DFT results

| Crystal | Space group | System | Theory | Result |
|---|---|---|---|---|
| In₃Pd₂Ba | P6/mmm, No. 191 | spin-orbit: if heavy | isotropic Eliashberg theory in r2SCAN | isotropic Eliashberg T_c 3.1 K |
| CaLaMg | P4/nmm | - | r2SCAN+rVV10 | E_form -0.05 eV/atom |
| BiTi₂Zr | P4₂/mmc, No. 131 | - | r2SCAN+rVV10 | largest atomic magnetic moment 0.88 μB; magnetic polarization J 0.00 T; magnitude of the spin polarization at the Fermi level 0.00 %; energy by which FM order is favored over the best competing order -11 meV per magnetic atom |
| InZn₂AgTe₄ | I4̄, No. 82 | - | HSE | calculated energy gap 1.29 eV |
| SnCa₆O₈ | Fm3̄m, No. 225 | - | r²SCAN | E_form -2.99 eV/atom |
| NbTaC₂ | R3̄m, No. 166 | wavelength: 555, thickness: 200 | GGA-PBEsol | minimum plasma energy over polarizations 6.93 eV; plasma frequency anisotropy ω_p,mid/ω_p,max along the principal axes 1; reflectance at 555 nm 45 %; plasmonic FOM (−Re ε/Im ε) at 555 nm 0.19; lightness L* 73; a* (+ red, − green) 4 |
| TiBi₂O₅ | Cmc2₁, No. 36 | gap: HSE06, wavelength: 589, thickness: 500 | an independent-particle absorption spectrum (r2SCAN, shifted to HSE06's gap) | calculated optical absorption edge minus bandgap 0.13 eV; index of refraction n for 589 nm light 2.24; double refraction for 589 nm light 0.030 |
| Ga2AlN3 | Cmc21 | (100) surface | r2SCAN+rVV10 | surface energy per unit area 2.21 J/m2 |
| Sn₂Cu₂Pr | I4/mmm, No. 139 | - | r2SCAN+rVV10 | calculated density 7.99 g cm⁻³; decomposition energy (negative if stable) 21 meV atom⁻¹; DOS at the Fermi level 0.27 per eV per atom |
| InSb₄Te₇ | P3̄m1, No. 164 | - | r2SCAN+rVV10, from the optical spectrum | ω_p,intra 1.46 eV |
| AlZn₂AgSe₄ | I4̄2m, No. 121 | - | r2SCAN+rVV10 | calculated density 5.17 g cm⁻³; decomposition energy (negative if stable) 10 meV atom⁻¹; cohesive energy per atom 3.39 eV/atom |
| Mn5Co6Si | Immm | - | phonons alone in PBEsol, with the spins held in order, at 300 K | phonon-limited electrical resistivity at 300 K 26.38 μΩ cm |